First-principles data

## α-Al2O3 (R-3c), C on O's site next to Hf on Al's site, in its lowest form at each charge
r2SCAN meta-GGA results
remark: not checked against measurements
lowest of the three principal elastic dipole components, charge -1, Fermi level pinned to the VBM (positive = lattice dilation): 18.1 eV
intermediate principal value of the force dipole tensor (elastic dipole, positive for dilation of the crystal) in the -1 charge state, EF at the valence band top: 31.6 eV
maximum eigenvalue of the elastic dipole tensor Pij for q = -1 and EF = E_VBM (positive = expansive): 33.5 eV

## 4H-SiC (P63mc), S on C's site next to Ti on Si's site, in its lowest form at each charge
DD-r2SCAN results
remark: not checked against measurements
lowest of the three principal elastic dipole components, charge +1, Fermi level pinned to the VBM (positive = lattice dilation): 8.0 eV
intermediate principal value of the force dipole tensor (elastic dipole, positive for dilation of the crystal) in the +1 charge state, EF at the valence band top: 27.6 eV
maximum eigenvalue of the elastic dipole tensor Pij for q = +1 and EF = E_VBM (positive = expansive): 29.5 eV